First-principles data

1. K3BaCu7S6 [C2/m]: r2SCAN ρ_calc 4.08 g/cm³, energy above the convex hull of competing phases -8 meV/atom, cohesive energy (E_coh) 3.79 eV atom⁻¹
2. Y2AsI2 [P-3m1]: r2SCAN+rVV10 net spin moment 0.00 μB per atom
3. orthorhombic K2PtP2 (potassium platinum phosphide) [Cmcm, #63]: r2SCAN ρ_calc 4.53 g/cm³, energy above the convex hull of competing phases 250 meV/atom, cohesive energy (E_coh) 3.26 eV atom⁻¹, Fermi-level density of states 0.59 per eV per atom
4. rhombohedral CsRh3PbS2 (cesium rhodium lead sulfide) [R-3m, #166]: r2SCAN net spin moment 0.00 μB per atom
5. double perovskite WFeBa2O6 [Fm-3m, #225]: r2SCAN+U calculated lowest direct bandgap 1.59 eV
6. monoclinic Fe2F7 (iron fluoride) [P2_1, #4]: r2SCAN+U largest site-resolved magnetic moment 3.79 μB, magnetic polarization J 0.00 T, energy of the lowest non-ferromagnetic order relative to the ferromagnetic state -46 meV per magnetic atom
7. orthorhombic BaS·6H2O [Pmm2, #25]: r2SCAN+rVV10 calculated E_gap 4.08 eV
8. rhombohedral KAu3Tl2As2 (potassium gold thallium arsenide) [R-3m, #166]: r2SCAN+rVV10 G-modulus 6.2 GPa, Young modulus 17.5 GPa
9. orthorhombic K-Zn-Pb compound K2ZnPb [Cmcm, #63]: r2SCAN+rVV10 G-modulus 8 GPa, Young modulus 22 GPa
10. hexagonal Rh-Ga-Pb compound Rh2GaPb [P6_3/mmc, #194]: r2SCAN G-modulus 51 GPa, Young modulus 136 GPa
11. tetragonal K2Rb4Kr3Te3 [I4/mmm, #139]: r2SCAN net spin moment 0.00 μB per atom
12. tetragonal Ca-Pt-Cd compound Ca5Pt2Cd [I4/mcm, #140]: r2SCAN ρ_calc 5.22 g/cm³, cohesive energy (E_coh) 3.57 eV atom⁻¹, Fermi-level density of states 0.42 per eV per atom
13. BaCuZnAs2 [Cccm]: r2SCAN net spin moment 0.00 μB per atom
14. half-Heusler BiRhHf: r2SCAN cell volume per atom 21.6 Å^3/atom
15. CuTcO4 [I-4]: r2SCAN ρ_calc 3.12 g/cm³, cohesive energy (E_coh) 4.84 eV atom⁻¹
16. Ag2Pb3Se4 [R-3m]: r2SCAN+rVV10 bulk modulus 58 GPa